DFT results

Task: estimate the r²SCAN result for the non-dissociated screw dislocation in germanium (space group Fd-3m) (Burgers vector 1/2⟨110⟩, line along ⟨110⟩, core structure: glide set, reconstructed with a double period, dipole array with cores 20 Å apart) (remark: not checked against measurements).
Answer: smallest Ge-Ge bond distance in the core region 2.40 Å and maximum Ge–Ge bond length at the dislocation core 2.64 Å